DFT results

r2SCAN ΔSCF on r2SCAN+rVV10 geometries gives an O atom (bonded to C, and to 2 Mo of the surface; one of 2 alike) of intact adsorbed Co(CO)3(NO) on bare Mo(110) (coverage 0.89 per nm²) (remark: its lab check passed, but had no case like this) an O 1s BE (vs. E_F, one-point calibration to experiment) of 531.32 eV. HSE06 ΔSCF on r2SCAN+rVV10 geometries predicts that an O atom (in C12H28HfO4; bonded to C and Hf; O-C 1.41 Å, O-Hf 1.93 Å; one of 2 alike) of reacted Hf(OiPr)4 (split into C9H21HfO3 (on O) and C3H7O (on Si)) on amorphous SiO2 surface at a coverage of 4.1 OH per nm² (surface concentration Γ = 0.34 nm⁻²) (remark: its lab check passed, but had no case like this; one small patch, and a learned potential made the glass; the surface is metastable, as it has a lower form; other products may be lower) has an O 1s core ionization energy (relative to the vacuum level of the surface with no adsorbate, calibrated using one experimental peak) of 536.24 eV and an O 1s binding energy shift relative to the substrate peak of -1.93 eV.